DFT results

Compound & Symmetry & Functional & Result \\
\hline
Nb$_3$NiB$_7$ & Cmcm, orthorhombic & DFT (r2SCAN) & V/N 9 Å^3/atom \\
ScPSe$_3$S & P$\bar{1}$, triclinic & r2SCAN+rVV10 & slope of E$_g$ versus pressure -116 meV/GPa; calculated band-gap deformation potential dE_g/d ln V 2.14 eV; calculated slope of the minimum direct gap vs. ln(V/V$_0$) 2.77 eV; bulk modulus (K) 18.4 GPa \\
Nb$_2$Ni$_3$Ir$_3$ & Pmmm, orthorhombic & DFT (r2SCAN) & g(E$_F$) 0.41 per eV per atom \\
Pb3Se2I2 & C2/m & r2SCAN+rVV10 & mean Bader effective charge Q$_B$ of Pb 0.97 e; mean Bader effective charge Q$_B$ of Se -0.92 e; mean Bader effective charge Q$_B$ of I -0.53 e \\
TiW(PO$_4$)$_3$ & R3c, rhombohedral & r2SCAN+U & net magnetization 0.0 μB/atom \\
SrO2 & Immm & r2SCAN shifted to the HSE06 gap & n (E ∥ a, λ = 589 nm) 1.64; refractive index for 589 nm light polarised parallel to the b-axis 1.82; index of refraction for c-polarized light (589 nm) 1.66 \\
TiTaRh & C2/m & DFT (r2SCAN) & total DOS at the Fermi energy calculated with SOC 0.69 per eV per atom; cohesive energy with SOC 6.31 eV/atom \\
BaNiHfS$_3$ & P2$_1$/m, monoclinic & DFT (r2SCAN) & calculated electronic band gap 0.0 eV \\
YRhSi$_3$ & I4mm, tetragonal & DFT (r2SCAN) & average volume of yttrium atoms by Bader partitioning 15.0 Å3; average volume of rhodium atoms by Bader partitioning 21.9 Å3; average volume of silicon atoms by Bader partitioning 15.8 Å3 \\
La$_5$Cu$_2$Ge & I4/mcm, tetragonal & DFT (r2SCAN) & V/N 28 Å^3/atom \\
CuFeI2Br2 & P1 & r2SCAN+U+rVV10 shifted to the HSE06 gap & calculated offset of the absorption onset above the band gap 0.10 eV; photon energy at which the direct absorption coefficient reaches 10 μm⁻¹ 2.07 eV; direct-transition absorption coefficient α(589 nm) 14 per μm; ideal solar cell efficiency for a 0.5 μm thick absorber with direct absorption only 22.3 % \\
C$_6$H$_{14}$N$_4$O$_2$ & C2/c, monoclinic & r2SCAN+rVV10 & energy separation ΔE to the next valence band 0.07 eV \\